[LDA on r2SCAN+rVV10 geometries] t-Hf0.5Zr0.5O2 (112) slab in vacuum (P42/nmc, 8 cation layers), indexed on a 3.6 × 3.6 × 5.2 Å cell, Hf and Zr in alternate planes, with 3 × (O replaced by NH) on each face per 37 Å² cell (remark: not checked against measurements; it may have no barrier to the lower form; only metastable): E_surf (mean of both faces, relative to the crystal and free NH3 and H2O at 0 K) = 2.88 J/m2, energy with respect to the bulk monoclinic (P21/c) phase and isolated NH3 and H2O molecules at 0 K = 909.2 meV per cation